| compound | system | theory | effective coordination number around O | average bond distance of O to its bonded neighbors [Å] |
|---|---|---|---|---|
| lithium and scandium co-doped ZnO, rocksalt phase, at 16.7% and 16.7% of the cation sites, respectively | stress-free, one quasi-random Zn32Li8Sc8O48 cell | r2SCAN+rVV10 | 5.9 | 2.129 |